First-principles data

1. CuNb2O6, (100) film, about 11 Å thick (on the ordered crystal's own axes), with Se for the outermost O: N12 calculated band gap 0.00 eV
2. Pd3Se2 in R3: MS0 density of states within about 0.4 eV of the Fermi energy 0.369 states/eV per atom
3. RuCs4O4 (001) in I4/m, 8.8 Å slab: r2SCAN+D3(BJ)-ATM (remark: not the ground state) magnetization M 0.22 μB/atom
4. PtBa6S5 in C2/m: HSE06 calculated max. energy gap near EF 3.293 eV, calculated energy of the lowest unoccupied state relative to the highest occupied state 3.293 eV
5. Na3Rb2Br5 in C2/m, neutral vacant rubidium site (Va(Rb)), 30 atoms per supercell, pure elements as reference: vdW-DF2 (remark: doubtful: it includes the strain energy of another functional's geometry) energy of formation 4.72 eV
6. PdYMg2 in Cmcm: r²SCAN V/N 22.0 Å3/atom
7. Ni3Mg2Si Laves phase: HSEsol density of states within about 0.4 eV of the Fermi energy 0.268 states/eV per atom
8. RuLaBa2O6 in P-1: PBEsol+DMFT (remark: not the ground state) maximum long-time d-shell magnetic moment in the paramagnetic phase 2.403 μB, maximum short-time (τ = 0) d-shell moment 2.711 μB
9. FeF2 (iron(II) fluoride), thin (001)-oriented layer, approximately 10 Å thick: HSE12s (remark: not the ground state; doubtful: this k-mesh is coarse for a metal) conduction band minimum below the vacuum level 2.82 eV
10. Pt4Ni in I4/m: PBEsol+DMFT maximum long-time d-shell magnetic moment in the paramagnetic phase 0.430 μB, maximum short-time (τ = 0) d-shell moment 1.055 μB, quasiparticle mass enhancement 1.341
11. Ru3TaSi2 (110) in P4/mmm, 8.2 Å slab: EV93 work function φ 4.19 eV
12. BaVS3 (barium vanadium sulfide) in C222_1, (110) facet, 5.7 Å slab: r²SCAN conduction band minimum below the vacuum level 3.10 eV
13. InRhIrTi in I-4m2, indium-site magnesium (Mg(In)), 1 in every 8 substituted: SCAN+rVV10 (remark: doubtful: it includes the strain energy of another functional's geometry) substitution energy -0.47 eV
14. In8Te2Se3S3 in Pm, Ge substituting for In (site 3 of 8), 1 in 16: HSE06+D3(BJ) calculated energy of the lowest unoccupied state relative to the highest occupied state 0.000 eV
15. FeAl6 in Cmcm, As substituting for Al (site 3 of 3), 1 in 24: PBEsol density of states within about 0.4 eV of the Fermi energy 0.392 states/eV per atom
16. Zr4TiZn in P4/mmm, (110) surface, 8.7 Å film: r²SCAN work function φ 3.84 eV
17. Nb3Ir in Pm-3n, Lu substituting for Nb, 1 in 24: TM (remark: doubtful: it includes the strain energy of another functional's geometry) substitution energy 0.78 eV
18. Ru2CaSr3O9 in P2_1/c, strontium-site barium (Ba(Sr)) (site 3 of 3), 1 in every 12 substituted: r2SCAN+D3(BJ) (remark: not the ground state; doubtful: it includes the strain energy of another functional's geometry) substitution energy 0.10 eV
19. Ni2Co6Fe in C2/m: MACE-MPA-0 (machine-learned potential) enthalpy of formation 0.01 eV per atom
20. WIr3O8 in Immm: r²SCAN enthalpy of formation -1.25 eV per atom
21. Rb2AgCl7 in C2/m: r²SCAN hole effective mass mh* harmonically averaged over directions 2.109 m0
22. Ta2GaC MAX phase in P63/mmc, Y substituting for Ta, 1 in 16: PET-OMat-S (machine-learned potential) substitution energy 0.32 eV
23. ScY2Ge2 (101) in P4/mbm, 9.1 Å slab: HSE06 calculated band gap 0.00 eV
24. MgHfTiAg in Cmm2: TM density of states within about 0.4 eV of the Fermi energy 0.653 states/eV per atom
25. Ga2AgAsSe2 (100) in I-4m2, 10.0 Å slab: BLYP (remark: doubtful: it includes the strain energy of another functional's geometry) surface energy per unit area 0.25 J/m2
26. Bi2KCs5 in P-6m2, potassium-site barium (Ba(K)), 1 in every 4 substituted: PBEsol+D3(BJ) (remark: doubtful: it includes the strain energy of another functional's geometry) substitution energy 0.03 eV
27. Ga5AuTe8 in C2, neutral gallium interstitial (Ga(i)), 56 atoms per supercell, pure elements as reference: r2SCAN+rVV10+SOC (remark: doubtful: it includes the strain energy of another functional's geometry) energy of formation 1.35 eV
28. ZnRh2Ba2 in R-3m: r²SCAN density of states within about 0.2 eV of the Fermi energy 0.679 states/eV per atom
29. HfSnS4, sheet: LDA conduction band minimum below the vacuum level 5.94 eV
30. In4Au3Sb2 in P3m1, gold-site zinc (Zn(Au)) (next to 7 In and 1 Sb), 1 in every 12 substituted: r²SCAN density of states within about 0.4 eV of the Fermi energy 0.329 states/eV per atom
31. Ga8Ru3Y3 in C2/m, yttrium-site scandium (Sc(Y)) (16-fold site), 1 in every 6 substituted: r²SCAN density of states within about 0.4 eV of the Fermi energy 0.491 states/eV per atom
32. Ag3Al5 in P2/m, neutral Al-on-Ag antisite (next to 5 Ag and 7 Al), 32-atom cell, Ag-rich: LDA (remark: doubtful: it includes the strain energy of another functional's geometry) energy of formation 0.41 eV